Q: What does r²SCAN give for MnTc2O8 (C2/c)?
A: The density ρ is 3.73 g/cm³, the energy above the convex hull of competing phases is 6 meV per atom and the crystal binding energy relative to isolated atoms is 5.13 eV per atom.

Task: estimate the r²SCAN result for Ni2Be12C3 (I4/mmm).
Answer: density ρ 3.42 g/cm³, energy above the convex hull of competing phases 34 meV per atom, crystal binding energy relative to isolated atoms 4.83 eV per atom and DOS at the Fermi level 0.08 per eV per atom

Q: What does r²SCAN+rVV10 give for A-gadolinium oxide?
A: The density ρ is 8.58 g/cm³, the energy above the convex hull of competing phases is 13 meV per atom and the crystal binding energy relative to isolated atoms is 7.19 eV per atom.
Experimentally, Gd2O3 (phase not stated) has a density of 7.41 g/cm³ (theoretical (fully dense)).

Task: estimate the PBE result for BaZnF4 (Cmc21).
Answer: density ρ 4.92 g/cm³, energy above the convex hull of competing phases -7 meV per atom and crystal binding energy relative to isolated atoms 4.37 eV per atom